Computed values

With PBEsol, we obtain for Ge₂SnTiO₆ in P4/mmm, No. 123 a CBM effective mass of 0.28 m₀.
Calculations on iron trigallide in P4₂/mnm, No. 136 ((001) in-plane biaxial strain of +1%) with PBE (remark: doubtful) yield a CBM effective mass of 1.03 m₀.
Calculations on 27R-silicon carbide ((0001)-plane biaxial strain: +1%, cell clamped out of plane) with GFN1-xTB (tight binding) yield a CBM effective mass of 0.58 m₀. In the lab, unstrained SiC (phase not stated) shows an electron mass of 0.6 m_e.
Calculations on alpha-quartz SiO2 in P3221 (+1% biaxial strain in the (0001) plane) with PBE yield a CBM effective mass of 0.81 m₀. In experiments on SiO2 (amorphous), the electron mass is 0.5 m_e (film, tunnelling effective mass, thermally grown thin oxide, Fowler-Nordheim tunnelling).